Simulation summary

Within r2SCAN on HSE06 geometries, a S_N center in wurtzite AlN (P63mc, hexagonal) (charge 0, spin 1/2, about Cs symmetry, nucleus: Al with 4 N at 1.86 to 1.90 Å, 4.99 Å from the atom with the most spin, mean of 2 alike) (remark: the sign means little, as η is near 1) is found to have an e²qQ/h of ²⁷Al of 2.39 MHz.